First-principles data

all-amorphous HfO₂-on-Al₂O₃ stack, O atom (bonded to 2 Hf at 1.93 to 1.94 Å with an angle of 154°; 5.7 Å from the defect's centre; 4.7 Å into the amorphous HfO2 from the interface) at an O vacancy (charge -1; spin moment 1 μB; 1.7 Å into the amorphous HfO2 from the interface) in a stack
functional: DFT-HSE06
remark: one small model of the interface; includes a wider rearrangement of the stack
oxygen partial atomic charge (IAO scheme, ground state): -0.72 e